Computed values

Compound  Case  Method  Remark  Quadrupole coupling C_Q of ¹¹⁵In [MHz]
amorphous InGaZnO4 of low density (5.24 g/cm³)  In atom (bonded to 5 O; 3.57 Å from the defect) at an O vacancy holding one H (charge +1; as H on metal; the missing O was bonded to 2 In and 2 Zn; nearest metals In at 2.2 Å, Zn at 2.3 Å, Zn at 3.2 Å, In at 3.3 Å and Ga at 3.5 Å)  HSE06 on r²SCAN geometries  such values missed their lab check, which had only other elements; a learned potential made the glass; includes a lasting rearrangement of the glass; the sign means little, as η is near 1  250